| Compound | Space group | Method | Surface energy [J/m²] |
|---|---|---|---|
| (111)-oriented Rh2Mo5Ti3 surface | P4/mmm, no. 123 | r2SCAN meta-GGA | 2.6 |